Calculated properties

compound & symmetry & system & theory & remark & result & expt. \\
\hline
C15 TaV$_{2}$ & Fd$\bar{3}$m & -1.6% uniaxial strain along [111] & PET-OMat-S (machine-learned potential) & - & strain energy per atom 1.236 meV atom⁻¹; stress along the uniaxial loading direction (positive for tension) -1.704 GPa & - \\
orthorhombic titanium niobium nitride TiNb$_{5}$N$_{6}$ & Cmmm & - & SCAN & doubtful: it includes the strain energy of another functional's geometry & ΔE$_{f}$ -1.3 eV atom⁻¹ & - \\
hexagonal TiSSe & P$\bar{6}$m2 & on the lattice of MoSSe & optB88-vdW & - & N(E) within ~0.2 eV of E$_{F}$ 0.341 states/eV per atom & - \\
orthorhombic ordered Mg$_{0.5}$Zn$_{0.5}$F$_{2}$ & Cmmm & - & LDA & - & calculated bandgap energy 5.1 eV & - \\
LiTiO2 & R-3m & on the lattice of LiAlO2 & WC & - & N(E) within ~0.2 eV of E$_{F}$ 0.339 states/eV per atom; avg. Fermi velocity v$_{F}$ 4.442 10⁵ m/s & - \\
hexagonal-diamond germanium & P6$_{3}$/mmc & +1% uniaxial strain along [11-20], other dimensions held & GFN1-xTB (tight binding) & - & strain energy per atom 0.834 meV atom⁻¹; stress along the uniaxial loading direction (positive for tension) 1.109 GPa & - \\
cubic potassium borohydride & F$\bar{4}$3m & +2% uniaxial strain along [110] & HSE06@PBE & - & calculated direct band gap 7.653 eV & - \\
rhombohedral tungsten titanium vanadium carbide WTi$_{2}$V$_{2}$C$_{5}$ & R3m & +2.4% biaxial strain in the (0001) plane & PBE & - & average volume per atom 10 Å3/atom & - \\
cubic MgHgBi intermetallic & F$\bar{4}$3m & - & SevenNet-0 (machine-learned potential) & - & isotropic aggregate V$_{P}$ 2.432 km s⁻¹; speed of sound (shear waves, polycrystal) 0.627 km s⁻¹; θ$_{D}$^el 69.47 K & - \\
Al3NPAs & P3m1 & +1.2% uniaxial strain along [0001] & HSE06 & - & calculated bandgap energy 0.0 eV & - \\
rock-salt cesium iodide & - & - & r2SCAN & - & ρ 3.644 g/cc; average nearest-neighbor distance ⟨d$_{NN}$⟩ 3.897 Å; lattice constant a 7.795 Å; I-site bond length averaged over the 6 nearest neighbours 3.897 Å & a = 7.66 Å (β, rock-salt); CsI (CsCl type, Pm-3m): density = 4.51 g/cm³ \\
orthorhombic thallium vanadium niobium oxide Tl$_{6}$VNbO$_{8}$ & Amm2 & +1.6% biaxial strain in the (001) plane & PBE & - & maximum distance from Tl to its first-shell neighbors 2.969 Å; ε$_{⊥}$ (normal to the (001) plane) -1.918 % & - \\